## PbSbO2At (Cmcm)
r2SCAN meta-GGA results
mean electron effective mass: 0.35 m_e

## LiSnI4 (C2/m)
r²SCAN+rVV10 results
volume: 35.3 Å³/atom